DFT results

anisotropic Eliashberg theory in PBEsol run on Sc2Zr2MoTc7 (R3m) finished: Tc obtained by solving the anisotropic Eliashberg equations = 13.2 K
r2SCAN run on alpha-NaFeO2-type SrHfN2 finished: heat of formation = -1.60 eV/atom
phonons alone in PBEsol, at 300 K run on BaAl2H2 (P-3m1) finished: electron MFP at 300 K = 42.5 nm
r2SCAN run on ordered Cs0.5Rb0.5O (Pmmn) finished: mass per unit volume = 4.26 g/cc, decomposition energy (negative if stable) = 5 meV atom⁻¹
r2SCAN+rVV10 run on LiI (P63/mmc) finished: mass per unit volume = 4.17 g/cc, decomposition energy (negative if stable) = -939 meV atom⁻¹, E_coh per atom = 2.89 eV/atom; vs experiment: LiI (Fm-3m): density = 4.08 g/cm³ (theoretical density), cohesive energy = 536.62 kJ/mol (standard enthalpy of atomisation at 298 K)
PBEsol run on CaLaSi4 (P6/mmm) finished: electron-phonon-coupling-weighted log-average phonon energy = 12.0 meV, defect-free London length λL = 54 nm, superconducting coherence length in the clean limit = 141 nm, Fermi-surface variation of the superconducting energy gap Δ = 26 %, λ × mean-squared phonon energy = 408 meV²
r2SCAN+rVV10 run on Na2PdF4 (P21/c) finished: lowest optic-mode frequency ω_opt,min = 73 cm-1, wavenumber of the highest vibrational mode at the Brillouin zone center with TO–LO splitting = 584 cm-1, total width Δω of the hyperbolic spectral ranges = 201 cm-1, wavenumber of the lowest infrared-active vibration = 171 cm-1
r2SCAN+rVV10 run on KYSiS4 (P21) finished: electron effective mass = 1.40 m0